1. rhombohedral PtSe2 in R-3m, no. 166, atomically thin sheet, 2 layers: r2SCAN+rVV10 cleavage energy 0.38 J/m²
2. TeSe2 in C2, sheet, 1 layer: r2SCAN+D3(BJ) cleavage energy 0.35 J/m²
3. monoclinic Sn2PtS6 in C2/m, no. 12, atomically thin sheet, 2 layers: SevenNet-0+D3(BJ) (machine-learned potential) cleavage energy 0.39 J/m²
4. trigonal BiSF in P3m1, no. 156, atomically thin sheet, 1 layer: rev-vdW-DF2 cleavage energy 0.34 J/m²
5. trigonal Hf3S5Te in P31m, no. 157, atomically thin sheet, 1 layer: r2SCAN+D3(BJ) cleavage energy 0.29 J/m²
6. TaMo4Se10 in P1, sheet, 2 layers: rVV10 cleavage energy 0.51 J/m²
7. monoclinic TiSnPt2Se8 in Cm, no. 8, atomically thin sheet, 2 layers: rVV10 cleavage energy 0.41 J/m²
8. Zr3TiTe8 in R-3m, sheet, 2 layers: r2SCAN+D3(BJ) cleavage energy 0.35 J/m²
9. rhombohedral AgP2BiSe6 in R-3, no. 148, atomically thin sheet, 1 layer: PET-OMAD-S+D3(BJ) (machine-learned potential) cleavage energy 0.57 J/m²
10. monoclinic ZrBrCl in P21/m, no. 11, atomically thin sheet, 2 layers: HSE06+D3 cleavage energy 0.21 J/m²
11. rhombohedral CaMgP2Se6 in R3, no. 146, atomically thin sheet, 2 layers: HSE06+D3 cleavage energy 0.19 J/m²
12. SnGeSSe3 in Cm, sheet, 1 layer: r2SCAN+D3(BJ) cleavage energy 0.32 J/m²
13. monoclinic PtPd3Se8 in C2/m, no. 12, atomically thin sheet, 1 layer: rVV10 cleavage energy 0.63 J/m²
14. monoclinic Zr4S5SeTe2 in Pm, no. 6, atomically thin sheet, 1 layer: r2SCAN+D3(BJ) cleavage energy 0.29 J/m²
15. monoclinic TaGaOCl4 in C2, no. 5, atomically thin sheet, 3 layers: r2SCAN+rVV10 cleavage energy 0.24 J/m²
16. TaSn2S4Se2 in C2/m, sheet, 2 layers: rVV10 (remark: doubtful: the cells may differ in a second way, such as a distortion that only some of them made, so their differences needn't come from the stated change) cleavage energy 0.37 J/m²
17. YHBrI in P-3m1, sheet, 1 layer: r2SCAN+rVV10 cleavage energy 0.23 J/m²
18. orthorhombic NbWSSe3 in Pmn21, no. 31, atomically thin sheet, 3 layers: r2SCAN+D3(BJ) cleavage energy 0.51 J/m²
19. WSSe in Pmma, sheet, 1 layer: rVV10 cleavage energy 0.46 J/m²
20. CBiO3 in R-3m, sheet, 2 layers: rVV10 cleavage energy 0.50 J/m²
21. monoclinic Ta2W2MoS10 in Cm, no. 8, atomically thin sheet, 1 layer: r2SCAN+D3(BJ) cleavage energy 0.47 J/m²
22. Nb2IrS6 in C2/m, sheet, 1 layer: r2SCAN+D3(BJ) cleavage energy 0.41 J/m²
23. trigonal NbCoTe2 in P3m1, no. 156, atomically thin sheet, 3 layers: PET-OMat-S+D3(BJ) (machine-learned potential) cleavage energy 0.60 J/m²
24. monoclinic ordered HfS1.4Se0.6 in Cm, no. 8, atomically thin sheet, 2 layers: r2SCAN+D3(BJ) cleavage energy 0.35 J/m²